DFT results

tetragonal LuAg16B15Se32 (100) surface in #82; r2SCAN; E_surf: 0.69 J/m^2
tetragonal HfCuSi2 (112) surface in #129; r²SCAN+rVV10; E_surf: 2.08 J/m^2
Hf5Co2Sb2 in Cmcm, (001) surface, no spin; r2SCAN; E_surf: 0.99 J/m^2
monoclinic Pd5Ge (110) surface in #12; RPBE; E_surf: 1.03 J/m^2
orthorhombic Fe3Pt4Ga (111) surface in #47; r2SCAN; E_surf: 1.77 J/m^2
monoclinic Mg2ZnTe3 (101) surface in #9; r²SCAN+rVV10; E_surf: 0.45 J/m^2
tetragonal ThMn4Al8 (001) surface in #139; r2SCAN; E_surf: 1.66 J/m^2
La3Ni6Al2 in Im-3m, (110) surface; r2SCAN; E_surf: 1.04 J/m^2
Mo2NiB2 in Immm, (121) surface, no spin; PBEsol; E_surf: 3.44 J/m^2
triclinic Ag8Ga7AlO16 (111) surface in #1; r2SCAN (remark: may be polar); E_surf: 0.94 J/m^2
Zn2GaBi5 in Cm, (130) surface; r²SCAN+rVV10; E_surf: 0.47 J/m^2
tetragonal TiGeSb (001) surface in #129; r2SCAN; E_surf: 0.89 J/m^2
monoclinic Hf2MnSi2 (001) surface in #12; r2SCAN; E_surf: 2.12 J/m^2
triclinic Lu11Y12ZrO26(O2)11 (10-1) surface in #1; r2SCAN (remark: may be polar); E_surf: 1.24 J/m^2
tetragonal MnGaGe (100) surface in #129; r2SCAN; E_surf: 1.04 J/m^2
orthorhombic LiSr2Zn (011) surface in #38; r2SCAN; E_surf: 0.44 J/m^2
Na4CuO3 in Cc, (11-2) surface; r2SCAN (remark: may be polar); E_surf: 0.61 J/m^2
monoclinic Sc3SbSe2 (131) surface in #15; PBEsol; E_surf: 0.50 J/m^2
tetragonal ZrZn2Ga (111) surface in #123; r2SCAN; E_surf: 1.75 J/m^2
tetragonal NiGeTeO6 (210) surface in #102; r²SCAN+U (remark: may be polar); E_surf: 1.44 J/m^2
rhombohedral CuInAl4S8 (01-12) surface in #160; r2SCAN (remark: may be polar); E_surf: 0.43 J/m^2
MgAl2GeN4 in I-42m, (110) surface; PBEsol; E_surf: 2.14 J/m^2
tetragonal AgCu2PTe4 (001) surface in #121; r²SCAN+rVV10; E_surf: 0.49 J/m^2
trirutile MgSb2O6 (201) surface; r²SCAN+rVV10; E_surf: 1.80 J/m^2
orthorhombic V6Si5 (031) surface in #72; PBEsol; E_surf: 2.53 J/m^2
orthorhombic Zn2TiO4 (310) surface in #62; r2SCAN; E_surf: 0.79 J/m^2
KPt4Ga4 in I422, (210) surface; r2SCAN; E_surf: 0.73 J/m^2
cubic Y3Cu3Sb4 (111) surface in #220; r²SCAN+rVV10 (remark: may be polar); E_surf: 1.36 J/m^2
trigonal Ba7SrPt8Te8O48 (10-10) surface in #149; r2SCAN (remark: may be polar); E_surf: 1.33 J/m^2
rhombohedral Bi2AsTe (21-34) surface in #166; r²SCAN+rVV10; E_surf: 0.37 J/m^2
δ′-SrSiO3 (10-2) surface; r2SCAN; E_surf: 0.88 J/m^2
ScIn2Sn in P4/mmm, (111) surface; r2SCAN; E_surf: 0.44 J/m^2